First-principles data

compound	space group	functional	volume [Å³ per atom]
orthorhombic WMoRu5Ir	Amm2	DFT-HSE06	13.8